First-principles data

monoclinic Si2GeO6 (Cm) by r2SCAN+D3(BJ) (remark: doubtful: it includes the strain energy of another functional's geometry) -> E_mix (ref. GeO2 and SiO2, both C2/m) 24.61 meV atom⁻¹